Relaxed structures from a DFT study of these cases:
- a regular Si-Si bond with added F near the interface of SiO2 on Si0.5Ge0.5(001) strained to Si
- a regular Si-Si bond near the interface of SiO2 on Si0.5Ge0.5(001) strained to Si

They can include metastable forms and reference structures, such as a clean host or a free molecule. Learned potentials proposed many of the starting structures, and made any amorphous part.

A periodic cell (FGe44H6O69Si89, charge +1), relaxed in HSE06:
209
Lattice="10.8886 0 0 0 10.8886 0 0.5626 0.159 30.5215" pbc="T T T"
O 2.851 8.168 0.146
O 8.359 2.688 0.261
Si 4.375 4.165 0.609
Si 1.679 7.093 0.576
Si 3.919 9.333 0.619
Si 1.299 1.24 0.684
Si 7.264 1.56 0.749
Si 7.481 7.367 0.745
Si 9.113 9.12 0.718
Si 9.432 3.798 0.837
Si 2.787 5.41 1.86
Ge 0.104 8.243 1.93
Ge 5.604 8.241 1.931
Ge 5.697 2.82 2.028
Si 8.295 5.52 1.979
Si 2.784 10.886 1.988
Si 8.259 10.835 2.097
Ge 0.1 2.642 2.161
Ge 4.19 1.411 3.33
Ge 4.188 6.779 3.29
Si 1.521 4.098 3.383
Si 6.997 4.197 3.44
Ge 9.698 6.807 3.414
Si 1.439 9.567 3.39
Ge 9.601 1.278 3.539
Si 6.862 9.569 3.464
Si 2.81 8.18 4.678
Ge 5.502 0.031 4.833
Si 2.874 2.784 4.776
Si 8.311 2.814 4.803
Ge 0.155 5.409 4.84
Ge 5.544 5.459 4.822
Si 8.289 8.211 4.771
Ge 0.12 10.818 4.916
Si 4.051 9.546 6.117
Ge 1.52 1.404 6.204
Ge 6.927 1.467 6.171
Si 4.178 4.111 6.221
Si 9.638 4.091 6.246
Ge 1.551 6.832 6.205
Ge 6.966 6.857 6.215
Si 9.582 9.491 6.261
Ge 5.438 8.236 7.502
Si 8.287 0.082 7.551
Ge 5.573 2.807 7.638
Si 2.866 5.441 7.638
Si 8.281 5.422 7.628
Ge 11.028 8.19 7.641
Si 2.806 10.869 7.601
Ge 0.14 2.76 7.653
Si 6.622 9.864 8.729
Ge 4.145 1.394 8.978
Si 1.577 4.055 9.042
Ge 9.76 6.666 9.028
Si 1.519 9.529 9.042
Ge 9.632 1.357 9.069
Si 6.99 4.091 9.062
Ge 4.21 6.825 9.062
F 7.529 8.669 9.652
Ge 5.493 0.076 10.472
Si 2.893 2.744 10.458
Si 8.316 2.758 10.477
Ge 0.221 5.313 10.496
Ge 5.624 5.42 10.469
Si 2.854 8.205 10.451
Ge 11.04 10.841 10.468
Si 8.633 7.825 10.725
Ge 1.588 1.331 11.866
Ge 6.946 1.399 11.886
Si 9.689 4.027 11.911
Si 4.249 4.063 11.871
Ge 1.581 6.762 11.871
Si 4.185 9.541 11.855
Si 9.695 9.488 11.905
Ge 7.026 6.682 12.004
Ge 5.617 8.233 13.216
Si 8.228 10.776 13.192
Ge 11.098 2.691 13.286
Si 2.948 5.392 13.275
Ge 11.025 8.08 13.28
Si 2.895 10.855 13.337
Ge 5.584 2.778 13.389
Si 8.382 5.313 13.383
Ge 9.626 1.214 14.518
Ge 4.302 6.828 14.645
Si 1.513 9.422 14.609
Si 1.618 4.055 14.664
Si 6.938 9.517 14.699
Ge 4.194 1.372 14.834
Si 7.035 4.084 14.814
Ge 9.665 6.747 14.799
Si 10.958 10.693 15.884
Si 8.408 2.608 16.003
Si 2.848 8.137 16.007
Ge 11.166 5.36 16.111
Ge 5.849 5.696 16.148
Si 8.281 8.207 16.102
Si 3.041 2.971 16.228
Ge 5.643 10.871 16.196
O 1.089 0.876 16.58
Si 10.108 3.588 17.26
Si 4.259 4.571 17.371
Si 1.863 6.548 17.426
Si 4.012 9.585 17.383
Si 9.464 9.717 17.385
Si 7.35 1.129 17.456
Si 0.829 1.982 17.735
O 2.323 2.627 17.711
Ge 6.972 7.161 17.81
O 3.097 5.597 17.925
O 8.433 10.88 17.931
H 3.084 10.539 18.048
O 5.061 3.929 18.626
H 9.666 3.996 18.602
O 6.851 1.983 18.746
O 1.139 7.169 18.737
O 10.032 8.91 18.686
Si 5.366 8.548 18.922
O 11.238 1.188 19.054
Si 6.359 3.378 19.404
O 7.579 4.455 19.432
O 9.629 6.387 19.497
Si 10.671 7.639 19.47
Si 8.051 5.999 19.685
O 5.958 9.845 19.747
O 4.778 7.525 20.059
Si 10.955 1.234 20.644
O 5.874 3.095 20.897
O 11.075 8.14 20.947
O 9.367 1.182 21.007
O 0.704 2.611 21.156
Si 5.665 10.408 21.246
O 4.672 0.787 21.3
O 7.768 6.309 21.258
O 0.734 10.777 21.26
O 3.284 2.975 21.511
Si 4.586 7.672 21.668
Si 4.734 2.34 21.751
O 7.07 10.892 21.845
O 1.615 4.972 21.906
Si 10.961 9.442 21.9
O 3.062 7.273 22.011
Si 8.622 0.255 22.122
Si 1.808 3.353 22.063
O 4.958 9.201 22.067
O 9.381 9.717 22.137
O 5.551 6.681 22.486
Si 7.04 6.108 22.7
Si 2.345 6.079 22.831
O 7 4.553 23.157
O 5.223 2.528 23.281
O 0.802 9.166 23.3
O 8.755 0.965 23.556
O 1.541 2.822 23.559
O 3.487 5.255 23.623
O 1.349 6.696 23.933
O 7.738 6.964 23.88
Si 6.214 3.501 24.115
H 1.976 3.237 24.307
Si 0.68 8.062 24.468
O 10.038 7.749 24.782
Si 8.105 1.213 25.004
O 7.219 2.563 24.955
O 5.343 4.358 25.175
Si 3.93 5.123 25.158
Si 8.6 7.227 25.221
O 7.203 10.811 25.428
O 2.75 4.219 25.813
O 4.056 6.576 25.834
O 1.379 8.613 25.795
O 9.332 1.448 26.025
O 8.733 5.826 26.036
O 7.965 8.377 26.177
O 5.449 8.836 26.201
Si 6.889 9.563 26.418
H 2.823 10.616 26.359
O 0.773 2.689 26.655
Si 4.558 7.674 26.91
Si 2.156 9.445 26.937
Si 10.171 2.244 27.139
Si 2.044 3.57 27.108
O 9.381 3.62 27.494
Si 8.984 5.196 27.502
O 3.272 8.419 27.555
O 3.137 2.633 27.835
O 5.309 4.173 27.924
O 6.906 10.185 27.923
O 5.429 6.854 28.014
O 1.629 4.771 28.093
O 1.105 9.955 28.063
O 10.196 6.04 28.202
O 5.391 1.477 28.262
O 7.62 5.363 28.348
O 10.368 1.195 28.366
Si 4.581 2.847 28.516
Si 6.035 5.469 28.591
Si 6.162 0.25 28.991
Si 0.593 5.54 29.053
Si 11.022 10.769 29.061
O 9.901 9.759 29.67
O 1.421 6.726 29.776
H 7.738 7.282 29.843
O 5.101 10.24 29.828
O 7.246 0.93 29.972
O 4.41 3.16 30.1
O 10.919 4.496 30.139
H 2.446 2.281 30.201
O 5.749 5.409 30.195
O 0.932 0.33 30.392

A periodic cell (FGe44H6O69Si89, charge +1), relaxed in HSE06:
209
Lattice="10.8886 0 0 0 10.8886 0 0.5626 0.159 30.5215" pbc="T T T"
O 2.901 8.129 0.143
O 8.405 2.646 0.262
Si 4.421 4.138 0.61
Si 1.727 7.056 0.577
Si 3.971 9.292 0.614
Si 1.345 1.201 0.688
Si 7.309 1.518 0.747
Si 9.172 9.08 0.728
Si 9.477 3.758 0.835
Si 7.541 7.319 0.754
Si 2.834 5.377 1.864
Ge 0.169 8.205 1.946
Ge 5.659 8.199 1.926
Ge 5.74 2.773 2.022
Si 8.343 5.467 1.99
Si 2.842 10.844 1.982
Si 8.307 10.793 2.096
Ge 0.149 2.609 2.159
Ge 4.235 1.37 3.337
Ge 4.247 6.738 3.289
Si 1.569 4.061 3.386
Si 7.052 4.118 3.446
Ge 9.747 6.764 3.41
Si 1.541 9.515 3.401
Ge 9.657 1.231 3.53
Si 6.911 9.527 3.463
Si 2.918 8.143 4.722
Si 2.917 2.744 4.783
Si 8.357 2.73 4.826
Ge 0.201 5.37 4.838
Ge 5.586 5.386 4.797
Si 8.338 8.166 4.765
Ge 5.554 10.875 4.837
Ge 0.206 10.781 4.879
Ge 1.57 1.358 6.21
Ge 6.989 1.362 6.214
Si 9.691 4.031 6.233
Si 4.227 4.064 6.228
Ge 1.615 6.783 6.193
Ge 7.014 6.767 6.175
Si 9.689 9.446 6.207
Si 4.183 9.494 6.192
Si 8.395 10.853 7.547
Ge 5.643 2.769 7.638
Si 2.902 5.402 7.642
Si 8.332 5.368 7.594
Ge 0.195 8.137 7.613
Ge 5.584 8.141 7.568
Si 2.841 10.806 7.608
Ge 0.175 2.717 7.66
Si 7.252 9.264 8.791
Ge 4.139 1.402 8.938
Si 1.572 4.058 9.046
Ge 9.759 6.66 8.988
Si 1.507 9.516 9.044
Ge 9.637 1.336 9.07
Si 7.001 4.102 9.059
Ge 4.216 6.805 9.07
F 6.497 10.137 10.026
Si 8.437 8.03 10.366
Si 2.843 8.213 10.45
Si 2.879 2.751 10.475
Si 8.296 2.759 10.472
Ge 0.196 5.33 10.478
Ge 5.607 5.411 10.474
Ge 11.028 10.837 10.476
Ge 5.129 0.425 10.848
Si 9.576 9.485 11.793
Ge 1.534 1.361 11.877
Si 4.212 4.096 11.887
Si 9.645 4.07 11.898
Ge 1.53 6.797 11.863
Ge 7.003 6.826 11.851
Ge 6.902 1.554 12.014
Si 4.026 9.568 11.98
Ge 10.928 8.138 13.216
Ge 5.59 8.276 13.195
Si 8.177 10.799 13.161
Ge 11.045 2.739 13.285
Si 2.898 5.435 13.269
Si 8.317 5.432 13.296
Si 2.764 10.91 13.426
Ge 5.521 2.902 13.489
Ge 9.57 1.246 14.498
Ge 4.267 6.873 14.626
Si 1.39 9.442 14.622
Si 1.579 4.092 14.662
Si 6.894 9.56 14.691
Si 7.013 4.217 14.813
Ge 9.619 6.795 14.767
Ge 4.14 1.416 14.866
Si 10.882 10.742 15.902
Si 8.356 2.669 15.968
Si 2.793 8.177 15.977
Ge 11.11 5.4 16.089
Si 8.248 8.257 16.09
Si 2.997 3.021 16.244
Ge 5.802 5.771 16.168
Ge 5.591 10.899 16.197
O 1.039 0.919 16.567
Si 10.06 3.623 17.241
Si 7.287 1.189 17.432
Si 4.21 4.629 17.38
Si 1.81 6.595 17.398
Si 3.958 9.608 17.379
Si 9.398 9.777 17.4
Si 0.78 2.021 17.729
O 2.272 2.669 17.718
Ge 6.943 7.222 17.811
O 3.037 5.65 17.92
O 8.364 10.943 17.928
H 3.033 10.566 18.042
O 5.001 4.003 18.649
H 9.605 4.032 18.579
O 6.782 2.046 18.715
O 1.083 7.246 18.692
O 9.953 8.966 18.705
Si 5.329 8.584 18.922
O 11.195 1.22 19.045
Si 6.306 3.431 19.401
O 7.532 4.501 19.421
O 9.597 6.423 19.476
Si 10.624 7.688 19.454
Si 8.019 6.039 19.677
O 5.912 9.886 19.743
O 4.773 7.546 20.064
Si 10.93 1.258 20.639
O 5.843 3.124 20.895
O 11.053 8.165 20.931
O 9.345 1.201 21.007
O 0.685 2.631 21.152
O 0.715 10.8 21.248
O 4.653 0.806 21.317
O 7.76 6.332 21.258
Si 5.645 10.43 21.252
O 3.263 2.986 21.535
Si 4.586 7.685 21.674
Si 4.718 2.36 21.762
O 7.056 10.905 21.842
O 1.603 4.988 21.909
Si 10.95 9.463 21.891
O 3.064 7.279 22.013
Si 8.608 0.271 22.123
Si 1.783 3.369 22.069
O 4.951 9.215 22.075
O 9.371 9.735 22.14
O 5.554 6.698 22.495
Si 7.043 6.118 22.702
Si 2.346 6.087 22.834
O 7.005 4.56 23.152
O 5.225 2.541 23.286
O 0.805 9.178 23.283
O 8.748 0.978 23.556
O 1.499 2.841 23.563
O 3.487 5.255 23.622
O 1.359 6.71 23.938
O 7.755 6.961 23.882
Si 6.224 3.509 24.117
H 1.951 3.239 24.311
Si 0.694 8.082 24.459
O 10.053 7.769 24.779
Si 8.106 1.215 25.009
O 7.222 2.567 24.963
O 5.356 4.371 25.174
Si 3.933 5.119 25.155
Si 8.623 7.225 25.218
O 7.209 10.806 25.425
O 2.764 4.197 25.806
O 4.053 6.568 25.838
O 1.404 8.641 25.777
O 9.338 1.441 26.028
O 8.777 5.824 26.031
O 7.981 8.367 26.175
O 5.465 8.82 26.202
Si 6.904 9.552 26.411
H 2.863 10.621 26.372
O 0.797 2.659 26.663
Si 4.57 7.66 26.913
Si 2.184 9.449 26.933
Si 10.189 2.226 27.142
Si 2.068 3.546 27.107
O 9.411 3.611 27.493
Si 9.016 5.188 27.497
O 3.287 8.412 27.554
O 3.169 2.616 27.832
O 5.342 4.151 27.922
O 6.937 10.168 27.916
O 5.44 6.834 28.013
O 1.655 4.75 28.087
O 1.13 9.952 28.058
O 10.226 6.026 28.209
O 5.421 1.455 28.269
O 7.646 5.359 28.331
O 10.378 1.173 28.369
Si 4.612 2.827 28.515
Si 6.062 5.452 28.586
Si 6.196 0.226 28.99
Si 0.625 5.516 29.053
Si 11.045 10.752 29.063
O 9.942 9.725 29.678
O 1.458 6.695 29.781
O 5.142 10.206 29.823
H 7.805 7.236 29.85
O 7.288 0.897 29.967
O 4.442 3.142 30.099
O 10.953 4.463 30.133
H 2.505 2.234 30.206
O 5.789 5.384 30.193
O 0.957 0.313 30.393

A periodic cell (FGe44H6O69Si89, net moment 1 μB), relaxed in HSE06:
209
Lattice="10.8886 0 0 0 10.8886 0 0.5626 0.159 30.5215" pbc="T T T"
O 2.884 8.134 0.141
O 8.386 2.65 0.264
Si 4.404 4.133 0.614
Si 1.712 7.06 0.585
Si 3.953 9.296 0.625
Si 1.337 1.204 0.684
Si 7.538 7.312 0.743
Si 9.162 9.068 0.717
Si 7.29 1.521 0.756
Si 9.458 3.76 0.844
Si 2.82 5.375 1.86
Ge 5.66 8.202 1.91
Ge 5.719 2.776 2.034
Si 8.326 5.468 2
Ge 0.153 8.206 1.953
Si 2.819 10.85 1.996
Si 8.289 10.776 2.079
Ge 0.14 2.609 2.153
Ge 4.258 6.734 3.259
Ge 4.222 1.366 3.354
Si 1.554 4.062 3.386
Ge 9.73 6.767 3.422
Si 1.51 9.522 3.417
Ge 9.65 1.201 3.499
Si 7.032 4.126 3.458
Si 6.893 9.53 3.469
Si 2.952 8.159 4.669
Si 2.897 2.744 4.788
Si 8.343 2.688 4.778
Ge 0.192 5.373 4.845
Ge 5.57 5.408 4.817
Si 8.317 8.172 4.777
Ge 0.156 10.774 4.915
Ge 5.545 10.878 4.862
Ge 1.661 6.814 6.129
Ge 1.551 1.354 6.218
Ge 6.986 1.376 6.232
Si 9.662 3.983 6.183
Si 4.204 4.07 6.234
Ge 6.975 6.817 6.207
Si 4.165 9.489 6.208
Si 9.606 9.465 6.263
Si 8.266 5.305 7.508
Ge 0.241 8.176 7.535
Ge 5.601 2.76 7.647
Si 2.868 5.403 7.632
Ge 5.575 8.194 7.637
Si 2.84 10.826 7.623
Si 8.3 10.854 7.65
Ge 0.166 2.728 7.654
Ge 10.269 6.123 8.404
Ge 4.189 1.341 9.003
Ge 9.635 1.35 9.067
Si 1.603 4.017 9.058
Si 6.989 4.095 9.059
Ge 4.191 6.797 9.058
Si 1.5 9.511 9.051
Si 6.899 9.59 9.053
F 9.14 7.488 9.793
Si 2.927 2.711 10.459
Si 8.301 2.758 10.472
Ge 0.225 5.296 10.493
Ge 5.603 5.429 10.472
Si 2.849 8.209 10.453
Ge 11.011 10.844 10.483
Ge 5.531 10.913 10.476
Si 8.1 8.403 10.648
Ge 1.547 1.368 11.861
Ge 6.893 1.443 11.895
Si 4.212 4.092 11.875
Si 9.633 4.081 11.892
Ge 1.517 6.81 11.854
Si 4.133 9.589 11.868
Si 9.571 9.613 11.942
Ge 6.917 6.834 11.953
Ge 10.925 8.141 13.229
Ge 11.044 2.748 13.267
Si 2.89 5.441 13.257
Si 8.323 5.441 13.303
Ge 5.51 8.278 13.261
Si 2.836 10.904 13.339
Si 8.183 10.902 13.268
Ge 5.54 2.83 13.397
Ge 9.59 1.32 14.573
Si 1.575 4.094 14.645
Si 1.433 9.464 14.577
Ge 4.215 6.868 14.671
Si 6.879 9.567 14.702
Ge 4.152 1.411 14.835
Si 7.005 4.179 14.765
Ge 9.618 6.799 14.782
Si 10.914 10.746 15.883
Si 8.353 2.716 16.022
Si 2.765 8.196 16.005
Ge 11.12 5.399 16.089
Ge 5.798 5.741 16.135
Si 8.236 8.257 16.094
Si 2.998 3.017 16.216
Ge 5.589 10.91 16.209
O 1.07 0.888 16.607
Si 10.077 3.642 17.277
Si 7.297 1.187 17.442
Si 4.213 4.615 17.36
Si 1.81 6.59 17.409
Si 3.955 9.62 17.394
Si 9.416 9.769 17.376
Si 0.793 2.021 17.73
O 2.281 2.679 17.706
Ge 6.928 7.199 17.793
O 3.052 5.648 17.913
O 8.395 10.947 17.917
H 3.046 10.567 18.095
O 5.002 3.974 18.629
H 9.697 4.059 18.638
O 1.085 7.202 18.727
O 9.981 8.963 18.687
O 6.791 2.017 18.751
Si 5.328 8.57 18.914
O 11.21 1.239 19.062
Si 6.305 3.418 19.394
O 7.531 4.488 19.417
O 9.578 6.432 19.487
Si 10.621 7.681 19.452
Si 8 6.035 19.665
O 5.929 9.864 19.746
O 4.769 7.542 20.069
Si 10.921 1.263 20.645
O 5.827 3.14 20.894
O 11.041 8.166 20.933
O 9.334 1.201 21.008
O 0.662 2.634 21.185
Si 5.641 10.428 21.24
O 4.651 0.809 21.294
O 7.734 6.322 21.251
O 0.702 10.804 21.259
O 3.247 2.977 21.537
Si 4.578 7.691 21.674
Si 4.708 2.36 21.75
O 7.043 10.911 21.85
O 1.597 4.989 21.914
Si 10.934 9.463 21.89
O 3.055 7.285 22.018
Si 8.596 0.271 22.122
Si 1.775 3.37 22.082
O 4.936 9.224 22.072
O 9.355 9.733 22.138
O 5.543 6.711 22.51
Si 7.029 6.119 22.699
Si 2.338 6.091 22.834
O 6.984 4.563 23.157
O 5.214 2.533 23.278
O 0.786 9.18 23.285
O 8.741 0.973 23.558
O 1.502 2.852 23.582
O 3.478 5.26 23.623
O 1.348 6.712 23.938
O 7.756 6.959 23.875
Si 6.206 3.503 24.113
H 1.952 3.26 24.326
Si 0.684 8.085 24.462
O 10.046 7.77 24.792
Si 8.097 1.213 25.009
O 7.209 2.563 24.956
O 5.334 4.356 25.174
Si 3.921 5.12 25.158
Si 8.613 7.224 25.219
O 7.2 10.805 25.43
O 2.741 4.211 25.808
O 4.051 6.569 25.837
O 1.403 8.646 25.772
O 9.328 1.444 26.026
O 8.762 5.821 26.027
O 7.966 8.366 26.174
O 5.453 8.822 26.204
Si 6.892 9.553 26.42
H 2.87 10.616 26.371
O 0.784 2.663 26.663
Si 4.563 7.659 26.917
Si 2.18 9.451 26.934
Si 10.178 2.227 27.145
Si 2.054 3.551 27.111
O 9.396 3.611 27.488
Si 9.006 5.188 27.496
O 3.276 8.407 27.555
O 3.162 2.619 27.817
O 5.333 4.151 27.915
O 6.92 10.168 27.922
O 5.434 6.832 28.013
O 1.123 9.962 28.048
O 1.643 4.749 28.097
O 10.22 6.028 28.195
O 5.406 1.453 28.254
O 7.635 5.357 28.326
O 10.367 1.171 28.366
Si 4.602 2.828 28.511
Si 6.052 5.448 28.59
Si 6.175 0.231 28.997
Si 0.609 5.52 29.061
Si 11.037 10.751 29.064
O 9.937 9.717 29.663
O 1.442 6.701 29.781
H 7.801 7.225 29.839
O 5.115 10.217 29.825
O 7.265 0.914 29.964
O 4.431 3.14 30.09
O 10.921 4.47 30.128
H 2.493 2.221 30.185
O 5.779 5.376 30.192
O 0.949 0.312 30.388

A periodic cell (FGe44H6O69Si89, net moment 1 μB), relaxed in HSE06:
209
Lattice="10.8886 0 0 0 10.8886 0 0.5626 0.159 30.5215" pbc="T T T"
O 2.879 8.161 0.144
O 8.386 2.682 0.261
Si 4.404 4.168 0.624
Si 1.706 7.09 0.591
Si 3.952 9.319 0.628
Si 1.344 1.23 0.684
Si 7.515 7.385 0.738
Si 9.155 9.127 0.733
Si 7.292 1.554 0.758
Si 9.458 3.797 0.831
Si 2.822 5.417 1.877
Ge 5.637 8.234 1.945
Ge 5.72 2.804 2.035
Si 8.32 5.533 1.953
Ge 0.144 8.243 1.955
Si 2.828 10.874 1.993
Ge 0.146 2.652 2.141
Si 8.294 10.837 2.108
Ge 4.218 6.782 3.32
Ge 4.228 1.386 3.357
Si 1.556 4.095 3.392
Si 7.016 4.224 3.405
Ge 9.711 6.802 3.417
Si 1.512 9.555 3.413
Ge 9.649 1.294 3.525
Si 6.895 9.568 3.474
Si 8.369 2.877 4.74
Si 2.89 8.196 4.748
Si 2.904 2.767 4.784
Ge 0.19 5.42 4.837
Ge 5.562 5.435 4.834
Si 8.302 8.199 4.785
Ge 0.18 10.832 4.891
Ge 5.559 10.909 4.873
Ge 7.007 1.543 6.095
Ge 1.571 1.385 6.224
Si 4.198 4.073 6.244
Si 9.682 4.093 6.243
Ge 1.584 6.823 6.22
Ge 6.981 6.82 6.227
Si 4.17 9.52 6.228
Si 9.662 9.482 6.217
Si 8.49 0.234 7.383
Ge 0.173 2.754 7.647
Ge 5.614 2.764 7.648
Si 2.832 5.372 7.643
Si 8.306 5.404 7.621
Ge 5.487 8.107 7.622
Ge 0.153 8.175 7.646
Si 2.846 10.847 7.636
F 7.256 10.399 8.228
Ge 4.198 1.348 9.013
Ge 9.65 6.764 9.033
Ge 9.676 1.379 9.075
Si 1.53 4.058 9.063
Si 6.987 4.094 9.063
Ge 4.141 6.736 9.073
Si 1.519 9.519 9.056
Si 6.43 9.033 9.568
Si 2.887 2.728 10.443
Si 8.289 2.738 10.471
Ge 5.598 5.406 10.483
Ge 11.015 5.364 10.461
Si 8.318 8.097 10.471
Si 2.846 8.189 10.467
Ge 11.02 10.823 10.479
Ge 5.43 10.9 10.582
Si 9.589 9.471 11.838
Ge 1.559 1.335 11.864
Ge 6.906 1.39 11.9
Si 9.641 4.041 11.896
Si 4.217 4.051 11.874
Ge 1.524 6.761 11.857
Ge 7.009 6.755 11.928
Si 4.078 9.552 11.945
Ge 10.942 8.097 13.228
Ge 5.57 8.227 13.206
Si 8.205 10.782 13.192
Ge 11.06 2.71 13.264
Si 8.323 5.347 13.34
Si 2.905 5.395 13.259
Ge 5.545 2.776 13.396
Si 2.792 10.864 13.396
Ge 9.594 1.23 14.511
Ge 4.258 6.83 14.639
Si 1.411 9.411 14.615
Si 1.583 4.061 14.653
Si 6.893 9.519 14.685
Ge 4.147 1.375 14.843
Si 6.995 4.107 14.792
Ge 9.621 6.752 14.772
Si 10.898 10.704 15.896
Si 8.36 2.622 15.985
Si 2.794 8.142 15.99
Ge 11.123 5.368 16.092
Ge 5.805 5.7 16.143
Si 8.247 8.216 16.086
Si 3.007 2.986 16.225
Ge 5.598 10.868 16.191
O 1.058 0.857 16.598
Si 10.067 3.591 17.24
Si 7.299 1.139 17.441
Si 4.216 4.585 17.372
Si 1.82 6.554 17.409
Si 3.966 9.58 17.377
Si 9.405 9.731 17.387
Si 0.79 1.99 17.722
O 2.281 2.639 17.707
Ge 6.936 7.171 17.792
O 3.052 5.61 17.931
O 8.372 10.89 17.942
H 3.049 10.53 18.063
O 5.007 3.949 18.643
H 9.638 3.995 18.59
O 6.8 1.998 18.734
O 1.096 7.188 18.72
O 9.976 8.927 18.695
Si 5.335 8.55 18.911
O 11.209 1.217 19.06
Si 6.316 3.391 19.395
O 7.538 4.465 19.43
O 9.595 6.392 19.488
Si 10.63 7.65 19.454
Si 8.013 6.012 19.665
O 5.924 9.847 19.747
O 4.768 7.524 20.065
Si 10.931 1.241 20.644
O 5.848 3.102 20.896
O 11.045 8.139 20.936
O 9.343 1.182 21.009
O 0.677 2.607 21.189
O 7.746 6.318 21.249
Si 5.646 10.406 21.245
O 4.656 0.787 21.315
O 0.71 10.779 21.252
O 3.263 2.965 21.538
Si 4.578 7.672 21.669
Si 4.721 2.341 21.758
O 7.052 10.886 21.849
O 1.602 4.969 21.919
Si 10.943 9.441 21.888
O 3.054 7.272 22.015
Si 8.604 0.254 22.123
Si 1.788 3.35 22.083
O 4.943 9.201 22.076
O 9.367 9.717 22.148
O 5.542 6.688 22.5
Si 7.035 6.114 22.692
Si 2.34 6.078 22.835
O 7 4.557 23.153
O 5.223 2.53 23.285
O 0.8 9.163 23.282
O 8.745 0.968 23.555
O 1.523 2.833 23.585
O 3.487 5.256 23.623
O 1.35 6.697 23.942
O 7.745 6.963 23.874
Si 6.218 3.505 24.112
H 1.971 3.249 24.326
Si 0.684 8.071 24.46
O 10.042 7.763 24.78
Si 8.11 1.22 25.007
O 7.223 2.57 24.958
O 5.351 4.365 25.173
Si 3.937 5.128 25.156
Si 8.606 7.23 25.214
O 7.21 10.818 25.435
O 2.76 4.222 25.812
O 4.067 6.581 25.832
O 1.39 8.631 25.78
O 9.344 1.459 26.02
O 8.751 5.831 26.03
O 7.969 8.378 26.171
O 5.457 8.84 26.21
Si 6.899 9.567 26.423
H 2.85 10.615 26.357
O 0.792 2.692 26.666
Si 4.567 7.673 26.915
Si 2.17 9.45 26.931
Si 10.186 2.248 27.141
Si 2.065 3.575 27.114
O 9.397 3.628 27.488
Si 9.008 5.206 27.499
O 3.276 8.414 27.55
O 3.167 2.641 27.83
O 5.346 4.169 27.926
O 6.928 10.188 27.924
O 5.439 6.849 28.015
O 1.117 9.966 28.05
O 1.658 4.783 28.091
O 10.227 6.049 28.187
O 5.41 1.475 28.277
O 7.646 5.381 28.344
O 10.38 1.196 28.363
Si 4.607 2.852 28.524
Si 6.06 5.471 28.598
Si 6.186 0.247 29.003
Si 0.616 5.545 29.053
Si 11.043 10.775 29.063
O 9.932 9.762 29.677
O 1.439 6.724 29.788
H 7.764 7.326 29.831
O 5.13 10.226 29.829
O 7.276 0.925 29.975
O 4.425 3.179 30.099
O 10.927 4.485 30.111
H 2.506 2.247 30.191
O 5.783 5.407 30.2
O 0.965 0.335 30.382
